Simulation summary

Crystal, Symmetry, System, Method, Remark, Calculated smallest direct gap [eV], measured
monoclinic In8S3Se3Te2, Cm, -, LDA, -, 0.259, -
cubic CSb2Ti6(101), Fm-3m, 4.8 Å thick, HISS, doubtful, 0.457, -
orthorhombic CaO2Zn(001), Pnma, 5.3 Å thick, HISS, -, 4.802, -
chalcopyrite-ordered In0.5Ga0.5As(110), -, 6.2 Å thick, HSE06, -, 1.347, "bulk In0.5Ga0.5As (alloy, F-43m): band gap 0.81 eV"